| Formula | Symmetry | Case | Method | Result |
|---|---|---|---|---|
| ordered Sn0.125Si0.875 | Cm | - | PW91 | computed band gap 0.17 eV |
| rock-salt TaC | Fm-3m | neutral C vacancy, 32-atom cell | PBEsol | mean density of states in a window of roughly ±0.4 eV centred on E_F 0.325 states/eV per atom |